Computed values

Compound	Case	Method	Sn-O distance (bond to the leaving group) [Å]	Magnitude of the imaginary frequency [cm-1]	Sn-O distance (forming bond) [Å]	Angle between the forming bond and the bond to the leaving group [degrees]
the first transition state in the aqueous cleavage of the Sn-O bond of Sn(OH)2F-OSn(OH)3 (a cluster model of SnO2) by H2O2 (keeping its O-O bond)	3 further explicit waters, etchant at 1 mol/L, a path on which the metal first binds the new group; at this point: Sn-O forms	B3LYP-D4/C-PCM	2.102	90	3.226	74